DFT results

Within revTPSS, La₂TiFeO₆ (P4/mmm, #123) (remark: doubtful) is found to have a net spin moment of 0.02 μB/atom.